Task: estimate the HSE06 + Boltzmann transport with a constant mean free path result for AlSrGe [P-6m2, No. 187] (r²SCAN geometry) (remark: the same calculation in r2SCAN missed its lab check; the lattice has imaginary phonons at 295 K in one or more functionals; the mean Hall coefficient's sign depends on the scattering that is assumed).
Answer: ordinary weak-field Hall coefficient at 295 K (negative if electron-like) (field along a) -0.620 ×10⁻¹⁰ m³/C, ordinary weak-field Hall coefficient at 295 K (negative if electron-like) (field along c) -2.67 ×10⁻¹⁰ m³/C and ordinary weak-field Hall coefficient at 295 K (negative if electron-like) (averaged over directions) -1.30 ×10⁻¹⁰ m³/C

Q: What does optB88-vdW//rev-vdW-DF2 give for the (CH3)3CN adlayer on the Si-terminated TaSi2(10-12) surface (periodic surface cell of 2.04 square nanometres) (remark: not checked against measurements)?
A: The mean formation energy per adsorbate (3.9 per nm², against CH4(g), NH3(g) and H2(g)) is 2.01 eV.

Task: estimate the r2SCAN on HSE06 geometries result for a Cu–H defect pair (Cu(Zn)–H(i)) in wurtzite zinc oxide (charge +1, spin 1/2, about Cs symmetry, nucleus: O with 1 Cu at 1.84 Å and 3 Zn at 1.98 to 2.02 Å, 1.84 Å from the atom with the most spin, mean of 2 alike) (remark: in a test radical the isotropic part was over 25% off the all-electron value).
Answer: isotropic ¹⁷O hyperfine coupling a -19.0 MHz and axial ¹⁷O hyperfine coupling b (A∥ = a + 2b) -16.7 MHz

Task: estimate the ωB97M-V//ωB97X-D3(BJ) result for the gas-phase dissociation GeH3Et⁺ → GeH3⁺ + C2H5 (remark: not checked against measurements).
Answer: dissociation energy at 0 K 1.66 eV

Q: What does HSE06 on r2SCAN+rVV10 geometries give for antipolar o-ZrO2 (Pbca) (-3% biaxial strain relative to the polar phase's (111) plane, lowest-energy orientation for this phase) (remark: not checked against measurements)?
A: The energy relative to the polar Pca21 film is -17.7 meV per formula unit.

Q: What does r2SCAN+rVV10 give for near-interface regular Al–O bond, a-Al2O3 on a-InGaZn4O7 (1.3 Å into the amorphous Al2O3 from interface 2, total charge 0, reaction: Al-O + H2 → Al-H + H-O) (remark: one path at one site in one model; more than one step, with one saddle converged; not checked against measurements)?
A: The energy of the transition state relative to the neutral site alone and H2 in the gas is 2.88 eV.

Task: estimate the r2SCAN+rVV10 result for the reaction O-SiH2(NEt2)* + N2O → O-SiH(NEt2)(OH)* + N2 (oxidant's insertion; following O-H* + SiH2(NEt2)2 → O-SiH2(NEt2)* + HNEt2; the grafted Si is bonded to one O of the surface) on α-cristobalite SiO2(101) with 4.9 single silanols per nm² (1.63 nm² cell).
Answer: zero-point correction to the activation barrier (from the adsorbed state) -0.09 eV, zero-point correction to the transition-state energy (relative to the separated reactants) -0.07 eV, zero-point correction to the adsorption energy before reaction 0.02 eV and zero-point correction to the reaction energy (from the separated reactants to the separated products) 0.01 eV

Task: estimate the r2SCAN + Boltzmann transport with a constant relaxation time result for La4B4Cl5 [C2/m] (r2SCAN structure, axes b < c < a) (remark: this method missed its lab check on Hall coefficients for a constant mean free path; may not be converged; so anisotropic that a polycrystal's value can lie far from the mean; numerically unsure, as it hardly conducts in one direction).
Answer: ordinary weak-field Hall coefficient at 295 K (negative if electron-like) (averaged over directions) 65.7 ×10⁻¹⁰ m³/C

Task: estimate the DFT-HSE06 result for a Si atom (bonded to 3 Si at 2.38 to 2.40 Å; 3.7 Å from the defect's centre; 3.2 Å into the Si from the interface) at a Si vacancy (charge -2; 0.6 Å into the Si from the interface) in a stack of Si4O5N2 on Si(001) (remark: one small model of the interface; atoms move off their sites).
Answer: intrinsic-atomic-orbital (IAO) charge of Si (ground state) -0.17 e

Q: What does scalar-relativistic LDA give for a neutral Pd atom interacting with a neutral Hg atom in vacuum (state: lowest found, energy reference: free atoms) (remark: not checked against measurements)?
A: The interaction energy (0.9 Å apart) is 463.6 eV, the interaction energy (1 Å apart) is 293.7 eV, the interaction energy (1.1 Å apart) is 189.7 eV, the interaction energy (1.2 Å apart) is 123.6 eV, the interaction energy (1.3 Å apart) is 80.02 eV and the interaction energy (1.4 Å apart) is 51.65 eV.

Task: estimate the ωB97X-D3(BJ) result for gaseous Rh(OH)⁺ (quartet, cation of: hydroxorhodium) (remark: a ground state's spin is unsure).
Answer: Hirshfeld charge on the Rh atom 0.98 e, Hirshfeld charge on the hydroxo ligand 0.02 e, Hirshfeld spin population on the Rh atom 2.42 and Hirshfeld spin population on the hydroxo ligand 0.58

Task: estimate the DFT-r2SCAN result for an In atom (neighbours O at 2.08, 2.15, 2.19, 2.23, 2.30 and 2.32 Å; nearest metal Ga at 3.17 Å; 4.19 Å from the defect) at an O vacancy (charge +1; the missing O was bonded to 1 In and 2 Zn; nearest metals Zn at 1.8 Å, In at 1.8 Å, Zn at 1.9 Å, Ga at 3.5 Å and Ga at 3.7 Å) in amorphous In-Ga-Zn-O (In:Ga:Zn = 1:2:1) (remark: a learned potential made the glass; this form is never the stable one in HSE06).
Answer: net s spin on the atom (in its PAW sphere) 0.005 electrons, net p spin on the atom (in its PAW sphere) 0.002 electrons and net d spin on the atom (in its PAW sphere) 0.001 electrons

Task: estimate the ωB97X-D3(BJ) result for the product complex of the gas-phase reaction RuCp2 + Si(CH3)(OSiH3)3 → Ru(CH3)Cp + Si(OSiH3)3(cyclo[CHCHCHCHCH]) (singlet; second reactant: a molecular model of a methyl; surface modeled: a low-k organosilicate).
Answer: entropy at 298 K and 1 bar relative to the separated reactants -185.3 J/(mol K) and total Hirshfeld charge on the first reactant's atoms 0.16 e

Q: What does r2SCAN+rVV10//rev-vdW-DF2 give for the reaction CC(O)CHC(CF3)O* → CHC(CF3)O* + CCO* on Ru(0001) (remark: the same calculation in rev-vdW-DF2 missed its lab check)?
A: The activation barrier from the adsorbed reactant is 0.70 eV.

Q: What does DFT-HSE06 give for a Ru interstitial (Ru(i)) in cubic calcium fluoride (remark: a lower state may be missing; less sure for a partly filled d or f shell; the host's gap may be too narrow; this method missed its lab check)?
A: The transition level above valence band (+3/+2) is 3.18 eV, the transition level below conduction band (+3/+2) is 6.26 eV, the transition level above valence band (+2/+1) is 4.19 eV, the transition level below conduction band (+2/+1) is 5.25 eV, the transition level above valence band (+1/0) is 7.45 eV and the transition level below conduction band (+1/0) is 2.00 eV.

Task: estimate the RPBE result for Sb substituting for Si at the Σ11 (113)[1-10] symmetric tilt grain boundary in fluorite NiSi2 (one solute atom per 0.72 nm²) (remark: not checked against measurements).
Answer: Rice-Wang change in the work of separation per solute atom (negative if embrittling) (solute at its most stable site on either fracture surface) -0.87 eV